Ca2SiO4 in I4/mmm, at 16 GPa | rigid-ion Morse (force field) | Voigt–Reuss–Hill shear modulus 93.75 GPa | aggregate Young's modulus Y (VRH) 250.6 GPa | elastic constant C<sub>11</sub> 348.0 GPa | elastic constant C<sub>12</sub> 209.6 GPa | elastic constant C<sub>13</sub> 200.1 GPa | elastic constant C<sub>33</sub> 381.3 GPa; vs experiment: Ca2SiO4 (phase not stated) at ambient pressure: Young's modulus 140 GPa
CrV<sub>2</sub>Te<sub>6</sub> in #12 | r2SCAN+rVV10 | net magnetization 0.57 μB/atom
Sn<sub>6</sub>C<sub>5</sub>Si<sub>5</sub> in #156 | MACE-MPA-0 (machine-learned potential) | elastic constant C<sub>44</sub> 32.16 GPa | ν (Hill average) 0.350 | Vickers hardness (empirical model) 4.799 GPa | longitudinal wave velocity of the polycrystalline aggregate 5.207 km/s | transverse acoustic velocity v<sub>T</sub> in polycrystalline form 2.502 km/s | θ<sub>D</sub> from the mean sound velocity 315.8 K
Ni<sub>3</sub>CuV<sub>4</sub> in #42, -0.75% biaxial strain in the (001) plane | DFT (r2SCAN) | density of states N(E) averaged over approximately E<sub>F</sub> ± 0.2 eV 1.064 states/eV per atom | energy relative to the unstrained structure 1.548 meV atom⁻¹ | mean in-plane stress σ<sub>∥</sub> (positive = tensile) -2.786 GPa